formula  space group  case  functional  remark  result  lab value
GaMg3O(310) slab  Pm-3m  -  DFT-PBEsol  -  work function Φ 3.43 eV  -
Be3IrMn2  P63/mmc  -  DFT-r2SCAN  -  shear modulus G 98 GPa; Young's modulus 233 GPa  -
Cu2MgPbSnTe4  Cm  -  r2SCAN+rVV10  -  net magnetic moment μ 0.00 Bohr magnetons per atom  -
CPa  Fm-3m  -  r2SCAN+rVV10  -  bulk modulus K 182 GPa  -
Cd4Nb  I4/mmm  -  DFT-r2SCAN  -  bulk modulus K 80 GPa  -
HgIn2Te4  R3  (10-11) surface  DFT-r2SCAN  may be polar  specific surface energy 0.32 J/m2  -
ordered Mg0.75Cd0.25Te  P-4m2  -  r2SCAN+rVV10  -  maximum thickness-mode coupling k_t² for longitudinal bulk acoustic waves 0.5 %; maximum longitudinal piezoelectric coefficient d33 4.2 pC/N; largest e33 over all crystal orientations 0.16 C m⁻²; largest transverse piezoelectric stress coefficient e31,f of a film clamped in plane 0.15 C m⁻²; maximum longitudinal piezoelectric voltage coefficient 58.9 mV m/N; highest thin-film figure of merit for energy harvesting (e31,f²/ε) 0.3 GPa  -
Ge2Mg2Na2Sr(0001) slab  R-3m  -  r2SCAN+rVV10  -  specific surface energy 0.32 J/m2  -
OsRuW(111) slab  Cmcm  -  DFT-r2SCAN  -  specific surface energy 3.21 J/m2  -
AsRhSb  P21/c  -  r2SCAN+rVV10  -  calculated band gap Eg 0.42 eV  band gap = 0.4 eV (ceramic, 300 to 500 K, thermal gap, approximate, resistivity vs temperature)
Be2IrTi  Fm-3m  -  DFT-r2SCAN  -  crystal density 9.47 g/cc; cohesive energy per atom 5.45 eV atom⁻¹; D(EF) 0.304 per eV per atom  -
YNb3O6  R32  -  DFT-HSE06  -  calculated direct band gap 2.33 eV; calculated electronic band gap Eg with SOC included 2.05 eV  -